Simulation summary

## InGaTe3 [Cc]
PBEsol, with HSE06's band energies results
electron momentum relaxation time: 35 fs
thermopower magnitude at an electron density of 10¹⁸ cm⁻³ from the same model: 410 uV/K
m*_DOS (electrons, HSE06 bands): 0.65 m0
relative contribution of acoustic modes to the resistivity of holes, to the nearest 5%: 5 %
hole momentum relaxation time: 32 fs
hole mobility along the highest-mobility axis (full matrix elements): 270 cm²/(V s)

## CaHgO2 [R-3m]
PBEsol, with HSE06's band energies results
remark: not converged
electron momentum relaxation time: 19 fs
mobility of electrons along the most favourable axis, calculated with full matrix elements: 68 cm²/(V s)
ab-plane electron mobility μe for tetragonal, trigonal or hexagonal symmetry: 68 cm²/(V s)
weighted electron mobility μ(m*_DOS/me)^(3/2): 180 cm²/(V s)
mobility of electrons along the unique axis c of a uniaxial crystal: 14 cm²/(V s)

## SnS2 [R-3m]
PBEsol, with HSE06's band energies results
remark: not converged
electron momentum relaxation time: 23 fs
mobility of electrons along the most favourable axis, calculated with full matrix elements: 110 cm²/(V s)
basal-plane electron mobility: 110 cm²/(V s)
weighted electron mobility μ(m*_DOS/me)^(3/2): 86 cm²/(V s)
mobility of electrons along the unique axis c of a uniaxial crystal: 74 cm²/(V s)

## MoSe2 [R3m]
PBEsol, with HSE06's band energies results
remark: not converged
electron momentum relaxation time: 130 fs
mobility of electrons along the most favourable axis, calculated with full matrix elements: 560 cm²/(V s)
ab-plane electron mobility μe for tetragonal, trigonal or hexagonal symmetry: 390 cm²/(V s)
weighted electron mobility μ(m*_DOS/me)^(3/2): 550 cm²/(V s)
mobility of electrons along the unique axis c of a uniaxial crystal: 560 cm²/(V s)
ambipolar mobility: 304 cm²/(V s)